Calculated properties

According to hybrid DFT (HSE06), a beryllium atom occupying an aluminum lattice site (BeAl) in alpha-alumina (remark: a charge may not be stable; the carriers may be the host's own; the host's gap may be too narrow; not checked against measurements) has a transition level above valence band (+1/0) of 0.81 eV and a transition level below conduction band (+1/0) of 7.30 eV.
At the DFT (r2SCAN) level, an In atom (bonded to 6 O; 2.95 Å from the defect) at interstitial H (charge -1; as a hydroxyl; nearest metals Ga at 2.5 Å, Ga at 2.7 Å, In at 2.8 Å, In at 3.0 Å and Ga at 3.2 Å) in In-Ga-Zn oxide (amorphous, 2:3:1 metal atomic ratio) (remark: such values missed their lab check, which had only other elements; a learned potential made the glass; it may ionize in a larger cell; metals trap two of the electrons, and in HSE06 such forms are almost never as stable as charge +1; the sign means little, as η is near 1) shows a quadrupole coupling C_Q of ¹¹⁵In of -214 MHz and a field-gradient asymmetry η of 0.93.
At the r2SCAN+rVV10//rev-vdW-DF2 level, the reaction Al(CH₃)₂* + IrCl(CO)₃* → Al(CH₃)₂Cl* + Ir(CO)₃* on the Al/Ir-terminated IrAl(110) surface (remark: this method puts whole depositions too far uphill) shows a reaction energy (each species adsorbed separately) of -0.78 eV.
According to LAK + Landauer transport, H at the Σ11 (113)[1-10] symmetric tilt grain boundary in fcc Al (interstitial, 1.08 solute atoms per nm²) (remark: the same calculation in r2SCAN missed its lab check on pure metals' clean boundaries; may not be converged) has a specific resistance added to the clean boundary's of 0.011 fΩ m², a specific resistance of 0.372 fΩ m², a mean electron reflection probability of 34.4 % and a Landauer conductance per area of 0.9244 ×10¹⁵ S/m².
At the hybrid DFT (HSE06) level, fluorine interstitial (F_i) in amorphous In-Zn oxide with In:Zn = 1:2 (Fermi level at the conduction band minimum, against ½F2) (remark: a learned potential made the glass; not checked against measurements) shows a standard deviation over sites of the formation energy (charge -1) of 0.23 eV.
According to PBE0-D3(BJ), gaseous P(vinyl)3 has a dipole moment of 1.04 D, a HOMO energy of -6.33 eV, a calculated HOMO-LUMO gap of 5.71 eV, a zero-point energy of 339.0 kJ/mol, a standard entropy at 298 K of 381 J/(mol K) and a harmonic wavenumber of the strongest infrared band of 956 cm-1.
According to PBEsol on rescaled r2SCAN geometries (VASP), the Ru vacancy at the intrinsic stacking fault on (111) in ruthenium (Fm3̄m, No. 225) (remark: not checked against measurements) has a segregation energy (on the site nearest the fault plane, negative if bound) of 0.044 eV and a segregation energy (on the lowest site near the fault, negative if bound) of -0.088 eV.
According to r2SCAN-D4//PBE0-D3(BJ), the gas-phase reaction CH3CH(CH3)OH → CH3CHCH2 + H2O (remark: the same calculation in ωB97M-V missed its lab check on main-group barriers) has an activation enthalpy at 298 K (one step) of 245.3 kJ/mol.
At the rev-vdW-DF2 with HSE06 band edges level, an erbium atom occupying a silicon lattice site (ErSi) in 4H-silicon carbide (P6₃mc, No. 186) (on the 2a site with 4 C neighbours at a mean 1.88 Å, with the pure elements as reservoirs) (remark: not converged with the cell's size; the guest's 4f shell is frozen; not checked against measurements) shows a formation energy with Fermi level in mid gap of 3.38 eV and a most stable charge with Fermi level in mid gap of -1 e.
At the ωB97M(2) with measured sublimation enthalpies and rev-vdW-DF2's formation energy of the solid level, the reaction Co(iPr-dad)2(g) + SiH3N(CH3)2(g) → CoSi(s) + 2 CH3CH(CH3)NCCHNC(CH3)CH3(g) + CH3NCH2(g) + 4 H2(g) (iPr-dad: 1,4-diisopropyl-1,4-diazabutadiene) (remark: the same calculation in ωB97M-V missed its lab check) shows a reaction enthalpy at 298 K of 3.90 eV.
According to DFT (r2SCAN), a stack of amorphous HfO2 between TiN(001) electrodes (interface 1) (remark: one small model of the interface; the same calculation in HSE06 failed its lab check on electron barriers) has a hole barrier from the Fermi level to the oxide's VBM of 3.40 eV.
According to r2SCAN + Boltzmann transport with a constant relaxation time, θ-copper dialuminide (I4/mcm, No. 140) (r2SCAN structure) (remark: this method missed its lab check on Hall coefficients for a constant mean free path; a component's sign depends on the scattering that is assumed) has an ordinary weak-field Hall coefficient at 295 K (negative if electron-like) (field along a) of 0.706 ×10⁻¹⁰ m³/C, an ordinary weak-field Hall coefficient at 295 K (negative if electron-like) (field along c) of -0.070 ×10⁻¹⁰ m³/C and an ordinary weak-field Hall coefficient at 295 K (negative if electron-like) (averaged over directions) of 0.447 ×10⁻¹⁰ m³/C.